First-principles data

When the gas-phase dissociative ionization e⁻ + HfCl2I → HfCl2⁺ + I + 2 e⁻ is calculated with r2SCAN-D4//ωB97X-D3(BJ) (remark: not checked against measurements), the reaction threshold energy from thermochemistry at 0 K is 11.23 eV.
When the gas-phase dissociative electron attachment e⁻ + MoO2Cl2(py) → MoO2Cl(py)⁻ + Cl (py: pyridine) is calculated with r2SCAN-D4//ωB97X-D3(BJ) (remark: not checked against measurements), the reaction threshold energy from thermochemistry at 0 K is 1.59 eV.
When the gas-phase electron-impact dissociative ionization IrHF$_3$ + e⁻ → H⁺ + IrF$_3$ + 2e⁻ is calculated with r2SCAN-D4//ωB97X-D3(BJ) (remark: not checked against measurements), the reaction threshold energy from thermochemistry at 0 K is 16.15 eV.
When the gas-phase dissociative electron attachment e⁻ + Si(OSiH3) → Si + SiH3O⁻ is calculated with CCSD(T)//ωB97X-D3(BJ) (remark: not checked against measurements), the reaction threshold energy from thermochemistry at 0 K is 1.96 eV.
When the gas-phase dissociative ionization e⁻ + SbI3 → SbI2⁺ + I + 2 e⁻ is calculated with ωB97M-V//ωB97X-D3(BJ) (remark: not checked against measurements), the reaction threshold energy from thermochemistry at 0 K is 9.82 eV.
We ran CCSD(T)//ωB97X-D3(BJ) on the gas-phase dissociative electron attachment e⁻ + ZrMeF2 → ZrMeF + F⁻ (remark: not checked against measurements; a ground state's spin is unsure) and found that its reaction threshold energy from thermochemistry at 0 K is 3.69 eV.
When the gas-phase dissociative electron attachment e⁻ + InMe(OSiH3) → In(OSiH3) + CH3⁻ is calculated with B2GP-PLYP-D3(BJ)//ωB97X-D3(BJ) (remark: not checked against measurements), the reaction threshold energy from thermochemistry at 0 K is 0.49 eV.
When InCl$_3$⁻ formation from gaseous InCl$_3$(CO) by electron-induced dipolar dissociation with loss of CO⁺ is calculated with PBE0-D3(BJ)//ωB97X-D3(BJ) (remark: not checked against measurements), the reaction threshold energy from thermochemistry at 0 K is 11.89 eV.
We ran PBE0-D3(BJ)//ωB97X-D3(BJ) on the gas-phase dissociative ionization e⁻ + ZnMe(iPr) → Zn(iPr) + CH3⁺ + 2 e⁻ (remark: not checked against measurements) and found that its reaction threshold energy from thermochemistry at 0 K is 12.88 eV.
When the gas-phase dissociative electron attachment e⁻ + VO(OiPr) → VO + OiPr⁻ is calculated with r2SCAN-D4//ωB97X-D3(BJ) (remark: not checked against measurements), the reaction threshold energy from thermochemistry at 0 K is 2.11 eV.
When IrI(CO)⁻ formation through loss of neutral CO in DEA to gaseous IrI(CO)$_2$ is calculated with CCSD(T)//ωB97X-D3(BJ) (remark: not checked against measurements), the reaction threshold energy from thermochemistry at 0 K is -0.89 eV.
We ran PBE0-D3(BJ)//ωB97X-D3(BJ) on the gas-phase dissociative electron attachment e⁻ + W(NtBu)(NMe2) → W(NtBu)⁻ + NMe2 (remark: not checked against measurements; a ground state's spin is unsure) and found that its reaction threshold energy from thermochemistry at 0 K is 2.96 eV.
When the gas-phase dissociative electron attachment e⁻ + SiHMeCl → SiHCl + CH3⁻ is calculated with PBE0-D3(BJ)//ωB97X-D3(BJ) (remark: not checked against measurements), the reaction threshold energy from thermochemistry at 0 K is 2.68 eV.
When the SiI⁺ + O + 2e⁻ channel in electron ionization of gaseous SiOI is calculated with ωB97M-V//ωB97X-D3(BJ) (remark: not checked against measurements), the reaction threshold energy from thermochemistry at 0 K is 12.70 eV.
When the gas-phase dissociative electron attachment e⁻ + InMe2(NSi2H6) → InMe2 + NSi2H6⁻ is calculated with B2GP-PLYP-D3(BJ)//ωB97X-D3(BJ) (remark: not checked against measurements), the reaction threshold energy from thermochemistry at 0 K is 0.87 eV.
We ran ωB97M-V//ωB97X-D3(BJ) on the gas-phase dissociative ionization e⁻ + TeS2 → TeS + S⁺ + 2 e⁻ (remark: not checked against measurements) and found that its reaction threshold energy from thermochemistry at 0 K is 12.82 eV.
We ran PBE0-D3(BJ)//ωB97X-D3(BJ) on the gas-phase dissociative electron attachment e⁻ + Ge(tBu)Cl3 → Ge(tBu)Cl2⁻ + Cl (remark: not checked against measurements) and found that its reaction threshold energy from thermochemistry at 0 K is 1.23 eV.
When the gas-phase ion-pair formation e⁻ + TaF5(C2H4) → TaF4(C2H4)⁺ + F⁻ + e⁻ is calculated with B2GP-PLYP-D3(BJ)//ωB97X-D3(BJ) (remark: not checked against measurements), the reaction threshold energy from thermochemistry at 0 K is 9.61 eV.
We ran ωB97M-V//ωB97X-D3(BJ) on the gas-phase dissociative electron attachment e⁻ + RuMeCl3 → RuMeCl2⁻ + Cl (remark: not checked against measurements; a ground state's spin is unsure) and found that its reaction threshold energy from thermochemistry at 0 K is -0.16 eV.
We ran PBE0-D3(BJ)//ωB97X-D3(BJ) on the gas-phase dissociative electron attachment e⁻ + Mo(CO)(NO) → Mo(CO) + NO⁻ (remark: not checked against measurements; a ground state's spin is unsure) and found that its reaction threshold energy from thermochemistry at 0 K is 2.69 eV.
We ran r2SCAN-D4//ωB97X-D3(BJ) on the gas-phase ion-pair formation e⁻ + Hf(NMe2)(OMe) → Hf(NMe2)⁺ + OCH3⁻ + e⁻ (remark: not checked against measurements) and found that its reaction threshold energy from thermochemistry at 0 K is 9.35 eV.
We ran r2SCAN-D4//ωB97X-D3(BJ) on the gas-phase dissociative electron attachment e⁻ + InF3 → InF2⁻ + F (remark: not checked against measurements) and found that its reaction threshold energy from thermochemistry at 0 K is 1.24 eV.
When the Cl-loss channel forming SiCl$_2$Br⁻ in DEA to gaseous SiCl$_3$Br is calculated with CCSD(T)//ωB97X-D3(BJ) (remark: not checked against measurements), the reaction threshold energy from thermochemistry at 0 K is 1.62 eV.
We ran ωB97M-V//ωB97X-D3(BJ) on the gas-phase dissociative electron attachment e⁻ + BBr3(NCMe) → BBr3⁻ + MeCN (NCMe: acetonitrile) (remark: not checked against measurements) and found that its reaction threshold energy from thermochemistry at 0 K is -0.33 eV.
We ran B2GP-PLYP-D3(BJ)//ωB97X-D3(BJ) on the gas-phase dissociative electron attachment e⁻ + SiF3(hfac) → SiF3⁻ + hfac (hfac: hexafluoroacetylacetonato) (remark: not checked against measurements) and found that its reaction threshold energy from thermochemistry at 0 K is 2.45 eV.
We ran r2SCAN-D4//ωB97X-D3(BJ) on the gas-phase EI fragmentation pathway TaCl$_3$(OH) + e⁻ → [TaCl$_3$]⁺ + OH + 2e⁻ (remark: not checked against measurements) and found that its reaction threshold energy from thermochemistry at 0 K is 12.37 eV.
We ran ωB97M-V//ωB97X-D3(BJ) on the process e⁻ + SiF(OH)$_2$ → SiF(OH) + OH⁻ (dissociative attachment, gas phase) (remark: not checked against measurements) and found that its reaction threshold energy from thermochemistry at 0 K is 1.48 eV.
We ran PBE0-D3(BJ)//ωB97X-D3(BJ) on the electron-impact fragmentation of MoO(OH) gas into the cation Mo(OH)⁺ and the atomic anion O⁻ (remark: not checked against measurements) and found that its reaction threshold energy from thermochemistry at 0 K is 12.60 eV.
When the gas-phase dissociative electron attachment e⁻ + Me2NNH2 → NMe2⁻ + NH2 (parent molecule: 1,1-dimethylhydrazine) is calculated with r2SCAN-D4//ωB97X-D3(BJ) (remark: not checked against measurements), the reaction threshold energy from thermochemistry at 0 K is 1.84 eV.
When the gas-phase dissociative electron attachment e⁻ + MnI → Mn + I⁻ is calculated with r2SCAN-D4//ωB97X-D3(BJ) (remark: not checked against measurements), the reaction threshold energy from thermochemistry at 0 K is -0.20 eV.
We ran PBE0-D3(BJ)//ωB97X-D3(BJ) on electron-impact dissociative attachment of BO(OH) gas forming B(OH) and O⁻ (remark: not checked against measurements) and found that its reaction threshold energy from thermochemistry at 0 K is 6.34 eV.
We ran r2SCAN-D4//ωB97X-D3(BJ) on the gas-phase dissociative ionization e⁻ + n-C4F9 → CF3CF2CF2CF⁺ (rearranged) + F + 2 e⁻ (parent molecule: nonafluorobutyl radical) (remark: not checked against measurements) and found that its reaction threshold energy from thermochemistry at 0 K is 14.02 eV.